formula & space group & functional & result & measured \\
\hline
molybdenum & Im$\bar{3}$m & r2SCAN & density 10.19 g/cm3; signed distance to the hull of all other phases (positive above) 2 meV per atom; E$_{coh}$ per atom 5.63 eV per atom; DOS at the Fermi level 0.55 per eV per atom & density 10.2 g/cm³ (cubic), cohesive energy 6.82 eV per atom (0 K) \\
Lu$_2$C & R$\bar{3}$m & r2SCAN & density 9.75 g/cm3; signed distance to the hull of all other phases (positive above) -92 meV per atom; E$_{coh}$ per atom 5.91 eV per atom; DOS at the Fermi level 0.43 per eV per atom & - \\
CaB2C2 & I4/mcm & r2SCAN+rVV10 & density 2.72 g/cm3; signed distance to the hull of all other phases (positive above) -80 meV per atom; E$_{coh}$ per atom 6.49 eV per atom & - \\
SrNiAl4 & Cmcm & r2SCAN & density 3.78 g/cm3; signed distance to the hull of all other phases (positive above) 76 meV per atom; E$_{coh}$ per atom 3.83 eV per atom; DOS at the Fermi level 0.31 per eV per atom & - \\
SrAg$_2$ & Imma & r2SCAN & density 6.58 g/cm3; signed distance to the hull of all other phases (positive above) -43 meV per atom; E$_{coh}$ per atom 2.80 eV per atom; DOS at the Fermi level 0.35 per eV per atom & - \\
Y$_2$CoSi$_2$ & C2/m & r2SCAN & density 5.15 g/cm3; signed distance to the hull of all other phases (positive above) 19 meV per atom; E$_{coh}$ per atom 5.23 eV per atom; DOS at the Fermi level 0.53 per eV per atom & - \\
mercury(II) tungstate & P2/c & r2SCAN & density 9.47 g/cm3; signed distance to the hull of all other phases (positive above) 24 meV per atom; E$_{coh}$ per atom 4.98 eV per atom & HgWO4 (monoclinic, C2/c): density 9.212 g/cm³ \\
Cs2SbBr5 & Pnma & r2SCAN+rVV10 & density 4.29 g/cm3; signed distance to the hull of all other phases (positive above) 10 meV per atom; E$_{coh}$ per atom 2.90 eV per atom & - \\
MnPt$_5$ & Cmmm & r2SCAN & density 18.89 g/cm3; signed distance to the hull of all other phases (positive above) -4 meV per atom; E$_{coh}$ per atom 5.63 eV per atom; DOS at the Fermi level 0.77 per eV per atom & - \\
InTe$_5$ & Cm & r2SCAN+rVV10 & density 6.66 g/cm3; signed distance to the hull of all other phases (positive above) 97 meV per atom; E$_{coh}$ per atom 2.61 eV per atom; DOS at the Fermi level 0.62 per eV per atom & - \\
KMo$_3$S$_3$ & P6$_3$/m & r2SCAN+rVV10 & density 4.85 g/cm3; signed distance to the hull of all other phases (positive above) -81 meV per atom; E$_{coh}$ per atom 4.96 eV per atom & - \\
Ti$_4$AlC$_2$ & Cmcm & PBEsol & density 4.45 g/cm3; signed distance to the hull of all other phases (positive above) 83 meV per atom; DOS at the Fermi level 0.53 per eV per atom & - \\
MgGa$_2$SnN$_4$ & Pmn2$_1$ & r2SCAN+rVV10 & density 5.62 g/cm3; E$_{coh}$ per atom 4.43 eV per atom & - \\
Ca$_2$Rh$_3$Ga & R$\bar{3}$m & r2SCAN & density 7.18 g/cm3; signed distance to the hull of all other phases (positive above) -27 meV per atom; E$_{coh}$ per atom 4.53 eV per atom; DOS at the Fermi level 0.41 per eV per atom & - \\
I-Cu2WS4 & I-42m & r2SCAN+rVV10 & density 4.96 g/cm3; signed distance to the hull of all other phases (positive above) 39 meV per atom; E$_{coh}$ per atom 4.66 eV per atom & - \\
Sn$_2$Te$_3$ & Pnma & HSE06+D3 & density 6.93 g/cm3; signed distance to the hull of all other phases (positive above) 47 meV per atom & - \\
Ni$_3$GeS & Pmc2$_1$ & PBEsol & density 7.05 g/cm3; signed distance to the hull of all other phases (positive above) 44 meV per atom; DOS at the Fermi level 0.50 per eV per atom & - \\
Zr$_2$GaC MAX phase & - & r2SCAN & density 6.45 g/cm3; signed distance to the hull of all other phases (positive above) 38 meV per atom; E$_{coh}$ per atom 6.29 eV per atom; DOS at the Fermi level 0.30 per eV per atom & - \\
Ca$_2$TiWO$_6$ & P2$_1$/c & r2SCAN+U+rVV10 & density 5.87 g/cm3; signed distance to the hull of all other phases (positive above) 39 meV per atom & - \\
Ba$_2$ZrS$_4$ & P4$_2$/ncm & r2SCAN+rVV10 & density 4.23 g/cm3; signed distance to the hull of all other phases (positive above) -2 meV per atom; E$_{coh}$ per atom 5.50 eV per atom & - \\
Sm$_3$AuO$_6$ & P$\bar{1}$ & r2SCANh & density 8.60 g/cm3; signed distance to the hull of all other phases (positive above) -13 meV per atom & - \\
LiBa3N & C2/m & r2SCAN & density 3.58 g/cm3; signed distance to the hull of all other phases (positive above) -26 meV per atom; E$_{coh}$ per atom 2.88 eV per atom; DOS at the Fermi level 0.78 per eV per atom & - \\
MnVO$_4$ & Imma & r2SCAN+U+rVV10 & density 4.53 g/cm3; signed distance to the hull of all other phases (positive above) 3 meV per atom & - \\
LiSc$_5$Cd$_6$ & Immm & r2SCAN & density 5.89 g/cm3; signed distance to the hull of all other phases (positive above) 11 meV per atom; E$_{coh}$ per atom 2.65 eV per atom; DOS at the Fermi level 0.72 per eV per atom & - \\
Pd$_6$Au$_3$In & P2$_1$/m & r2SCAN & density 13.83 g/cm3; signed distance to the hull of all other phases (positive above) 24 meV per atom; E$_{coh}$ per atom 3.97 eV per atom; DOS at the Fermi level 0.50 per eV per atom & - \\
Y$_6$TaO$_{12}$ & R$\bar{3}$ & r2SCAN & density 5.85 g/cm3; signed distance to the hull of all other phases (positive above) 25 meV per atom; E$_{coh}$ per atom 7.17 eV per atom; DOS at the Fermi level 0.45 per eV per atom & - \\
MgBe2Te3 & Imm2 & PBEsol & density 4.64 g/cm3; signed distance to the hull of all other phases (positive above) 45 meV per atom & - \\
CuZnW$_2$O$_8$ & P1 & r2SCAN & density 7.83 g/cm3; signed distance to the hull of all other phases (positive above) 8 meV per atom; E$_{coh}$ per atom 5.63 eV per atom & - \\
orthorhombic barium plumbate & - & r2SCAN & density 8.26 g/cm3; signed distance to the hull of all other phases (positive above) -30 meV per atom; E$_{coh}$ per atom 4.59 eV per atom & BaPbO3 (perovskite type): density 8.352 g/cm³ (X-ray cell volume) \\
YBiO$_4$ & P2/c & r2SCAN & density 7.62 g/cm3; signed distance to the hull of all other phases (positive above) -8 meV per atom; E$_{coh}$ per atom 5.17 eV per atom & - \\
Hf2ZrSiO8 & I-42m & r2SCAN & density 7.87 g/cm3; signed distance to the hull of all other phases (positive above) 55 meV per atom; E$_{coh}$ per atom 7.37 eV per atom & - \\
Co$_4$InAs$_3$ & P$\bar{6}$m2 & r2SCAN+rVV10 & density 8.32 g/cm3; signed distance to the hull of all other phases (positive above) 132 meV per atom; E$_{coh}$ per atom 4.03 eV per atom; DOS at the Fermi level 0.46 per eV per atom & - \\